Ta2NbP3 (Amm2) | GGA-PBEsol | computed VBM–CBM gap: 0.00 eV
lonsdaleite (C) (P63/mmc) | GW (G0W0@PBE) | computed VBM–CBM gap: 4.46 eV [lab value: C (diamond, Fd-3m): band gap 5.33 eV (298 K)]
SnSi4C5 (R3m), (0001)-plane biaxial strain: +0.5% | GGA-PBE | computed VBM–CBM gap: 1.13 eV
BAlN2 (P-4m2), (001)-plane biaxial strain: -0.5% | GW (G0W0@PBEsol) | computed VBM–CBM gap: 4.57 eV